First-principles data

LiAlTe2 (I-42d) by derived from diffusion Monte Carlo on cohesion (with LDA's fixed nodes) and from the RPA on formation and cohesion (on r²SCAN's orbitals) -> RPA underestimation of the cohesive energy 0.23 eV/atom